The (130) surface of BaLaAgS3 (space group Cmcm) (ending in Ag over BaS, from the bulk band edges) was studied in r²SCAN+rVV10, where its valence band maximum below the vacuum level equals 4.59 eV.
The H interstitial in Bi1 Te2 Tl1 (space group No. 166) (in the growth regime where the defect forms most readily) was studied in r²SCAN+rVV10 with HSE06 band edges, where its defect formation enthalpy with the Fermi energy at midgap equals 1.68 eV.
Within r²SCAN with HSE06 band edges, N incorporated on the O sublattice in Ba(ClO3)2·H2O (space group No. 15) (Wyckoff position 8f (0.12, 0.36, 0.12), chemical potentials set by the host's decomposition products) is found to have a defect formation enthalpy with the Fermi energy at midgap of 5.40 eV.
Interstitial Ge (Ge_{i}) diffusion in zinc-blende ZnS (q = 0) was studied in RPA+ on HSE06's orbitals (remark: this method missed its lab check), where its migration barrier in all three dimensions equals 0.69 eV.
Dy incorporated on the Ba sublattice in Dion–Jacobson layered perovskite CsBa2Ta3O10 (in the growth regime where the defect forms most readily) was studied in r²SCAN with HSE06 band edges, where its defect formation enthalpy with the Fermi energy at midgap equals -1.41 eV.
Within r²SCAN with HSE06 band edges, a Sn vacancy in Cu2 S1 Se3 Sn1 Zn1 (space group No. 1) (in the growth regime where the defect forms most readily) (remark: further charges may be stable) is found to have a ΔEf(q = -4) with the Fermi energy at the VBM of 6.78 eV.
Within DD-RSH-CAM, an Y-on-Zn antisite defect in Se4 Y2 Zn1 (space group No. 227) is found to have a donor level (+/0) above Ev of 1.42 eV and a donor level (+/0) below Ec of 0.01 eV.
Within r²SCAN with HSE06 band edges, La on Sr's site in Sr2GeO4 (space group P21/c) (site 4e at 0.02 0.0 0.3, in the growth that favours it most) is found to have a ΔEf(q = +1) with the Fermi energy at the VBM of -3.30 eV and a ΔEf(q = -1) with the Fermi energy at the VBM of 6.00 eV.
Within r²SCAN with HSE06 band edges, Al on Ge's site in TlAlGeS3 (space group P21/m) (remark: further charges may be stable) is found to have a transition level (+/−) above Ev of 0.50 eV and a transition level (+/−) below Ec of 0.61 eV.
Within r²SCAN, stannite Cu2BeSnS4 is found to have a ΔHf of -0.61 eV per atom.
Within r²SCAN, the (100) facet of La2 O7 Zr2 (space group No. 36) (terminated by La2 O7 Zr2 over La2 O7 Zr2, from the bulk band edges) is found to have a valence band maximum below the vacuum level of 5.41 eV.
Within r²SCAN with HSE06 band edges, Al vacancy in AlGeO3 (space group P-31m) (in the growth that favours it most) is found to have a ΔEf(q = -2) with the Fermi energy at the VBM of 11.56 eV and a ΔEf(q = -3) with the Fermi energy at the VBM of 14.52 eV.